First-principles data

| compound | space group | case | functional | electronic density of states near the Fermi level (within about 0.4 eV) [states/eV per atom] |
|---|---|---|---|---|
| B11 AuTi | - | Pt_Au, 1 in 16 | r2SCAN | 0.551 |
| IrMgGe | P-62m, #189 | Ga_Ge (next to 3 Ir and 6 Mg), 1 in 9 | MS-PBEl | 0.326 |